crystal	symmetry	system	method	remark	quadrupole coupling eQVzz/h of ⁶⁹Ga [MHz]	net spin on the atom (in its Voronoi cell) [electrons]
wurtzite GaN	P6<sub>3</sub>mc, no. 186	gallium vacancy paired with substitutional oxygen on the nitrogen site, charge +1, spin 3/2, about Cs symmetry, nucleus: Ga with 4 N at 1.93 to 1.94 Å, 1.93 Å from the atom with the most spin, mean of 2 alike, the higher in isotropic coupling's size of 2 such	PBEsol on HSE06 geometries	a state with opposed spins is lower; the ground state is unsure	9.97	-0.001